Crystal & Space group & System & Method & Remark & Result \\
\hline
Pt3Al & Pm-3m & -0.8% biaxial strain in the (110) plane & LAK & - & average DOS within approximately ±0.2 eV of the Fermi level 0.670 states/eV per atom; average Fermi velocity 3.921 10⁵ m/s; energy relative to the unstrained structure 2.195 meV/atom; mean biaxial stress (tension positive) -2.874 GPa \\
tetragonal Ni3 Rh5 & P4/mmm, No. 123 & - & BEEF-vdW & - & average DOS within approximately ±0.2 eV of the Fermi level 1.700 states/eV per atom \\
tetragonal Ag8 Ga1 & I4/mmm, No. 139 & lattice fixed to that of Ag$_{8}$Pb & r²SCAN & doubtful & average DOS within approximately ±0.2 eV of the Fermi level 0.322 states/eV per atom \\
tetragonal Ba2 Se4 Tc1 & I4/mmm, No. 139 & ε$_{biax}$ = +2.4% in the (100) plane, all other strains zero & vdW-DF-cx & - & average DOS within approximately ±0.2 eV of the Fermi level 0.681 states/eV per atom \\